First-principles data

## Ca2PN3 (Cmc21)
DFT (r2SCAN) results
ρ<sub>calc</sub>: 3.073 g/cm^3
average nearest-neighbor distance: 1.883 Å
lattice parameter a: 10.83 Å
b-axis lattice constant: 6.146 Å
c-axis length: 4.971 Å
average bond length from Ca to its 4 closest atoms: 2.417 Å